crystal; space group; system; method; remark; result
(010)-oriented O₅Ta₂ surface; #65; thickness t = 6.6 Å; LAK; -; ionization potential (IP) 5.91 eV
In2GaB2AlAs6; Cm; -; optB88-vdW; -; enthalpy of formation -0.10 eV/atom
C₂CoN₂S₂; #12; isolated sheet, number of layers: 1; LDA; -; magnetic moment per atom 0.14 μB per atom
(111)-oriented AuCu3-type In₃Sc surface; -; thickness t = 5.1 Å; PBE; -; E_vac − EF 3.78 eV
AlAsInSb; #160; gallium dopant on an aluminum site (Ga_Al), 1 of 7 replaced; PBEsol; -; "cell parameter a 4.307 angstrom; lattice constant c 21.34 angstrom; mean distance between the dopant and its 4 nearest neighbours 2.599 angstrom; per-atom volume change ΔV/V0 0.121 %"
MoS₄W; #6; isolated sheet, 2L; PBE+D3(BJ); doubtful; E_vac − E_CBM 4.16 eV
(100)-oriented AlAs₅Ga₂In₂ surface; #44; thickness t = 6.2 Å; PBE; doubtful: it includes the strain energy of another functional's geometry; surface energy σ 0.57 J m⁻²
InGaN2; Pmc21; (010) surface, 11.8 Å film; LDA; -; E_vac − E_CBM 5.00 eV